Simulation summary

Q: What does r²SCAN give for the silicon recoil atom in hexagonal SiC (No. 186) (4H stacking, 192-atom box at 0 K, single recoil event with 42.8 eV transferred to an atom bound to 4 carbon atoms on one of the crystallographically distinct sites, knock-on direction tilted about 3° from [000-1] and 68° from aiming at a bonded neighbour, with the C atom 3.1 Å ahead lying 0.2 Å off the recoil line) (remark: not checked against measurements)?
A: The excess potential energy ΔE_pot over the pristine lattice at the trajectory's highest-energy snapshot is 30.74 eV.

Q: What does PBEsol (partly with r²SCAN force constants) + T-matrix and Boltzmann transport give for As at the O position in m-ZrO₂ (O_3c site, defect charge +5, As relaxed to an interstitial-like position next to the vacated site, n_def = 1×10²⁰ cm⁻³, without scattering by free carriers) (remark: the same calculation in r2SCAN missed its lab check on dopants that give free carriers; the host's anharmonic force constants fit less well than usual)?
A: The average phonon-defect scattering rate at 1.5 THz due to the mass difference only is 0.39 ns⁻¹, the average phonon-defect scattering rate at 2 THz due to the mass difference only is 2.4 ns⁻¹, the average phonon-defect scattering rate at 3 THz due to the mass difference only is 39 ns⁻¹, the average phonon-defect scattering rate at 4 THz due to the mass difference only is 33 ns⁻¹, the average phonon-defect scattering rate at 6 THz due to the mass difference only is 40 ns⁻¹ and the average phonon-defect scattering rate at 8 THz due to the mass difference only is 27 ns⁻¹.

Task: estimate the r²SCAN ΔSCF on r²SCAN+rVV10 geometries result for a surface Hf atom (bonded to 6 O, and to F of the adsorbate; 0.9 Å below the adsorbate-free surface's top heavy atom; one of 3 alike) beside reacted SF4 (split into F3S (on Hf and O) and F (on Hf)) on pristine (-111) facet of m-HfO₂ (0.76 nm⁻² coverage) (remark: its lab check passed, but had no case like this; its calibration, in a metal, may not carry over; other products may be lower; less sure for a transition metal in a compound).
Answer: Hf 4f7/2 binding energy (referenced to the vacuum level of the adsorbate-free surface, calibrated to one measured line) 21.69 eV

Task: estimate the optB88-vdW on rev-vdW-DF2 geometries result for an ordered monolayer of the amine C8H19N (R-NH2 → RNH2*, R = octyl) on hexagonal La₂O₃, clean (0001) surface (remark: this kind of calculation missed its lab check).
Answer: surface coverage that minimizes the energy per molecule (out of 2.99, 3.74 and 4.99) 3.74 molecules/nm²